Calculations on Fe3PdTe8 (space group C2/m, no. 12) with DFT-PBEsol yield a mean distance from the Fe site to its 6 nearest neighbours of 2.542 Å.

Calculations on FeSe4 (space group C2/m, no. 12) with DFT (r2SCAN) yield a mean distance from the Fe site to its 6 nearest neighbours of 2.383 Å.

Calculations on NaFeCr2O8 (space group C2/m, no. 12) with hybrid DFT (HSE06) yield a mean distance from the Fe site to its 6 nearest neighbours of 1.998 Å.

Calculations on PdFe2Te4 (space group C2/m, no. 12) with DFT-PBEsol yield a mean distance from the Fe site to its 6 nearest neighbours of 2.582 Å.